Calculated properties

Calculations on F substituting for O in Y2BiO2 [I4/mmm] (under -0.75% of biaxial strain in the (001) plane (on the ordered crystal's own axes), 1 in 10) with r²SCAN yield a substitution energy of -0.08 eV. Calculations on As incorporated on the Se sublattice in a sheet of SnSeTe (As doping level: 8.33%) with PBEsol yield a density of states within about 0.4 eV of the Fermi level of 0.395 states/eV per atom. With LDA, we obtain for the scandium aluminum nitride ScAl$_3$N$_4$ [Cm] a calculated band gap of 3.89 eV. With PBE, we obtain for the barium strontium sulfide BaSr$_3$S$_4$ [Pm-3m] a mean electronic relative permittivity of 4.703, a long-wavelength refractive index (mean over directions) of 2.169 and a birefringence (extraordinary less ordinary index) of 0.000. With PBE, we obtain for TiCoNiSi6 [P3m1] a density of states within about 0.4 eV of the Fermi level of 0.297 states/eV per atom. With PBEsol, we obtain for the potassium rubidium manganese fluoride KRbMn$_2$F$_6$ [Fm-3m] (remark: not the ground state; doubtful) a hole mass (harmonic mean over directions) of 1.098 m_e. Calculations on Cd$_2$Y$_2$KCsN$_4$ [I-42m] with r²SCAN yield a shear modulus (Hill average) of 16.44 GPa, a Young's modulus (Hill average) of 43.66 GPa, a highest zone-centre vibration of the computed cell of 548.2 cm⁻¹, an energy of mixing from CsYCdN2 and KYCdN2 in the P-4m2 structure of 6.569 meV/atom and a Poisson's ratio (Hill average) of 0.328. With WC, we obtain for Ga$_3$In$_2$P$_2$Sb$_3$ [Imm2] (remark: doubtful: it includes the strain energy of another functional's geometry) an energy of mixing from In5P2Sb3 and Ga5P2Sb3 in the Imm2 structure of -6.343 meV/atom. With LDA, we obtain for a film, in (001) orientation, of Co (cobalt) (around 10 angstroms thick, outermost cobalt swapped out for platinum) (remark: doubtful) a magnetic moment of 1.23 μB/atom. Calculations on BN [P-6m2] with rev-vdW-DF2 (remark: doubtful) yield a hole mass (harmonic mean over directions) of 0.932 m_e. With PBE, we obtain for the potassium sodium selenide KNaSe [Pnma] a calculated smallest direct gap of 2.014 eV. Calculations on tetragonal molybdenum disilicide(110) surface (t$_{film}$ = 9.0 Å) with LDA yield a density of states at the Fermi level of 0.380 states/eV per atom. Calculations on AlCrO$_2$Cl$_2$ [Pmm2] with rVV10 yield a calculated band gap of 1.16 eV. With PBE+D3(BJ), we obtain for TiOBr (titanium oxybromide) [Pmmn] a density of states within about 0.2 eV of the Fermi level of 0.529 states/eV per atom. Calculations on intermetallic Ga$_2$Al$_3$(010) surface [Immm] (t$_{film}$ = 4.1 Å) with rSCAN (remark: doubtful: it includes the strain energy of another functional's geometry) yield a surface energy of 0.83 J/m2. Calculations on the (11-20) surface of rhombohedral CsGeBr3 [R3m] (8.0 Å film) with PBE+D3 yield an electron affinity of 3.21 eV.